Calculations on orthorhombic SnGeSeTe (Pmc2_1) with r²SCAN+rVV10 yield a reciprocal of the direction-averaged inverse hole effective mass of 0.300 m_e.
With DFT (PBEsol), we obtain for monoclinic Ti2PdNiSi4 (Pm) ([010]–[001] shear strain: +2.25%) (remark: doubtful) an average DOS within approximately ±0.2 eV of the Fermi level of 0.333 states/eV per atom.